Simulation summary

monoclinic CoIrNi$_6$Si$_8$ in No. 6 by MACE-MPA-0 (machine-learned potential) → formation energy -0.54 eV per atom
CsSnIBr2 in P4/mmm, -2% uniaxial strain along [110] by PBE → energy relative to the unstrained cell 1.158 meV/atom, uniaxial stress, positive in tension -0.411 GPa
Hf$_2$PtS$_5$Se, sheet, uniaxially strained in-plane by -1%, normal to a shortest lattice vector by PBE → computed smallest direct gap 1.226 eV
rhombohedral AlW in No. 166 by PBE → volume 15.8 Å³ per atom
orthorhombic F$_4$MnNi in No. 65 by PBE+U → largest spin moment on one atom 4.469 μB
orthorhombic AlAsInSb in No. 25 by PW91 (remark: doubtful: the gap is so narrow that the bands may be crossed or inverted) → computed band gap 0.02 eV
tetragonal In$_2$LiNaSe$_4$ in No. 82 by PBE → hole mass (harmonic mean over directions) 0.490 m_e
Ta5CrC6 in Cmmm by MACE-MPA-0 (machine-learned potential) → formation energy -0.52 eV per atom